Computed values

Calculations on Ba/W co-substituted Pca2₁ ZrO2 (Ba on 6.25% of cation sites, W on 6.25% of cation sites) (zero stress, single Zr28Ba2W2O64 SQS, homogeneous polarization switching via Pbcm, O ions crossing the cation planes) with r2SCAN+rVV10 yield an average anion displacement relative to the cations of 0.833 Å and an effective anion charge averaged over the switching path of -2.02 e. Calculations on Zn-Ti co-doped wurtzite AlN with 16.7% Zn and 16.7% Ti on the cation sites ((0001) film with εxx = εyy = -3% in the film plane, one Al32Zn8Ti8N48 SQS supercell, all dipoles reversed together via the layered hexagonal structure) with r2SCAN+rVV10 yield an average anion displacement relative to the cations of 1.308 Å and an effective anion charge averaged over the switching path of -2.88 e. With r2SCAN+rVV10, we obtain for wurtzite-structure GaN with 16.7% of its cation sites occupied by In ((0001) film with εxx = εyy = +1% in the film plane, one Ga40In8N48 SQS supercell, all dipoles reversed together via the layered hexagonal structure) an average anion displacement relative to the cations of 1.256 Å and an effective anion charge averaged over the switching path of -3.01 e. Calculations on Sr/Mo co-substituted Pca2₁ HfO2 (Sr on 3.12% of cation sites, Mo on 3.12% of cation sites) (stress-free, one Hf30SrMoO64 SQS, homogeneous ferroelectric reversal along the tetragonal-mediated path) with r2SCAN+rVV10 yield an average anion displacement relative to the cations of 0.567 Å and an effective anion charge averaged over the switching path of -1.95 e. Calculations on the polar orthorhombic Pca21 phase of HfO2 with sulfur on 3.12% of the anion sites (σ = 0, Hf32O62S2 cell, uniform +P → tetragonal → −P switching) with r2SCAN+rVV10 (remark: the tetragonal structure is distorted) yield an average anion displacement relative to the cations of 0.642 Å and an effective anion charge averaged over the switching path of -1.94 e. With r2SCAN+rVV10, we obtain for Zn-Si co-doped wurtzite GaN with 16.7% Zn and 16.7% Si on the cation sites ((0001) film with εxx = εyy = -2% in the film plane, one Ga32Zn8Si8N48 SQS supercell, all dipoles reversed together via the layered hexagonal structure) an average anion displacement relative to the cations of 1.337 Å and an effective anion charge averaged over the switching path of -2.91 e. Calculations on HfO2:Nd (Pca2₁, 6.25% cation-site substitution, 1.56% of O sites vacant for charge balance) ((111) epitaxial film, biaxial strain of -2%, alloy modelled by one Hf30Nd2O63 SQS, spatially uniform switching via a tetragonal structure) with r2SCAN+rVV10 yield an average anion displacement relative to the cations of 0.539 Å and an effective anion charge averaged over the switching path of -1.95 e. With r2SCAN+rVV10, we obtain for polar orthorhombic (Pca21) ZrO2 ((101) film at -2% biaxial strain, uniform polarization reversal with the polar and spacer layers swapping roles) an average anion displacement relative to the cations of 0.610 Å and an effective anion charge averaged over the switching path of -1.99 e.